{"formula": "Hf3Si2", "sg": "P4/mbm", "xc": "GGA-PBEsol", "DOS near E_F (about ±0.2 eV) [states/eV per atom]": 0.712}
{"formula": "CsFe2As2", "sg": "I4/mmm", "case": "(101) surface, 3.6 Å film", "xc": "GGA-PBE", "DOS near E_F (about ±0.2 eV) [states/eV per atom]": 0.679, "spin polarisation of the electronic states near the Fermi level [%]": -69.29, "maximum site-projected spin moment [μ_B]": 2.128}
{"formula": "Co2NiSi6", "sg": "I4/mmm", "xc": "GGA-PBEsol", "DOS near E_F (about ±0.2 eV) [states/eV per atom]": 0.230}
{"formula": "δ-WN", "sg": "P-6m2", "case": "(11-20) surface, 5.7 Å film", "xc": "GGA-PBE", "remark": "doubtful", "DOS near E_F (about ±0.2 eV) [states/eV per atom]": 0.354}
{"formula": "rutile-type WO2", "case": "(100)-oriented surface, 12.4 Å film", "xc": "GGA-PBEsol", "DOS near E_F (about ±0.2 eV) [states/eV per atom]": 0.334}
{"formula": "CoNi2Cu2", "sg": "I4/mmm", "case": "(110) surface, 7.0 Å film", "xc": "optB88-vdW", "DOS near E_F (about ±0.2 eV) [states/eV per atom]": 0.945, "spin polarisation of the electronic states near the Fermi level [%]": -65.06, "maximum site-projected spin moment [μ_B]": 1.821}
{"formula": "rhombohedral WSiC2", "sg": "R3m, rhombohedral", "xc": "GGA-PBEsol", "DOS near E_F (about ±0.2 eV) [states/eV per atom]": 0.389, "avg. Fermi velocity v_F [10⁵ m/s]": 3.444}
{"formula": "monoclinic W2HfMoS4Se4", "sg": "Pm, monoclinic", "case": "freestanding sheet, 1 layer", "xc": "PBE+D3(BJ)", "DOS near E_F (about ±0.2 eV) [states/eV per atom]": 0.402}
{"formula": "rhombohedral Zr2CO", "sg": "R-3m, rhombohedral", "case": "(10-10)-oriented surface, 4.7 Å film", "xc": "LDA", "DOS near E_F (about ±0.2 eV) [states/eV per atom]": 0.704}
{"formula": "1T-PtSe2", "sg": "P-3m1", "xc": "rev-vdW-DF2", "DOS near E_F (about ±0.2 eV) [states/eV per atom]": 0.212}
{"formula": "orthorhombic intermetallic Ru2CoNi", "sg": "Pmmm, orthorhombic", "case": "(110)-oriented surface, 8.4 Å film", "xc": "GGA-PBE", "DOS near E_F (about ±0.2 eV) [states/eV per atom]": 1.358, "spin polarisation of the electronic states near the Fermi level [%]": -4.13, "maximum site-projected spin moment [μ_B]": 1.312}
{"formula": "rhombohedral GeSiCSn", "sg": "R3m, rhombohedral", "case": "(11-20)-oriented surface, 5.6 Å film", "xc": "GGA-PBEsol", "DOS near E_F (about ±0.2 eV) [states/eV per atom]": 0.430}
{"formula": "monoclinic Si4CGe3", "sg": "Cm, monoclinic", "case": "(010)-oriented surface, 9.2 Å film", "xc": "GGA-PBE", "DOS near E_F (about ±0.2 eV) [states/eV per atom]": 0.264}
{"formula": "orthorhombic CoCuSi2 (cobalt copper silicide)", "sg": "Pmn2_1, orthorhombic", "case": "(100)-oriented surface, 10.2 Å film", "xc": "GGA-PBE", "DOS near E_F (about ±0.2 eV) [states/eV per atom]": 0.460}
{"formula": "Sb", "case": "(0001) film, about 15 Å thick, with Sn for the outermost Sb", "xc": "LDA", "DOS near E_F (about ±0.2 eV) [states/eV per atom]": 0.687}
{"formula": "orthorhombic PtSi", "sg": "Pnma, orthorhombic", "case": "(001)-oriented surface, 9.0 Å film", "xc": "RPBE", "DOS near E_F (about ±0.2 eV) [states/eV per atom]": 0.392}
{"formula": "rock-salt YS", "case": "(001)-oriented surface, 13.8 Å film", "xc": "GGA-PBE", "DOS near E_F (about ±0.2 eV) [states/eV per atom]": 0.411}
{"formula": "rhombohedral AuInO2 (gold indium oxide)", "sg": "R-3m, rhombohedral", "case": "(10-10)-oriented surface, 4.8 Å film", "xc": "r²SCAN", "DOS near E_F (about ±0.2 eV) [states/eV per atom]": 0.932}
{"formula": "orthorhombic intermetallic WMo", "sg": "Cmmm, orthorhombic", "xc": "r²SCAN", "DOS near E_F (about ±0.2 eV) [states/eV per atom]": 0.483, "avg. Fermi velocity v_F [10⁵ m/s]": 7.997}
{"formula": "rhombohedral CrMnTe2 (chromium manganese telluride)", "sg": "R3m, rhombohedral", "case": "(11-20)-oriented surface, 6.6 Å film", "xc": "GGA-PBE", "DOS near E_F (about ±0.2 eV) [states/eV per atom]": 0.474, "spin polarisation of the electronic states near the Fermi level [%]": 98.06, "maximum site-projected spin moment [μ_B]": 4.016}
{"formula": "intermetallic NbMn", "case": "(010) slab, about 11 Å thick ({110} on the underlying cubic axes)", "xc": "vdW-DF-cx", "DOS near E_F (about ±0.2 eV) [states/eV per atom]": 1.113, "spin polarisation of the electronic states near the Fermi level [%]": 15.04, "maximum site-projected spin moment [μ_B]": 1.577}
{"formula": "hexagonal NbSe2 (niobium selenide)", "sg": "P6_3/mmc, hexagonal", "case": "freestanding sheet, 4 layers", "xc": "GGA-PBE", "DOS near E_F (about ±0.2 eV) [states/eV per atom]": 0.885}
{"formula": "Hf2ZrC3", "sg": "P-3m1", "case": "(10-10) surface, 8.5 Å film", "xc": "r²SCAN", "DOS near E_F (about ±0.2 eV) [states/eV per atom]": 0.608}
{"formula": "FeB-type TiSi", "sg": "Pnma, orthorhombic", "case": "(001)-oriented surface, 7.4 Å film", "xc": "rev-vdW-DF2", "DOS near E_F (about ±0.2 eV) [states/eV per atom]": 1.055}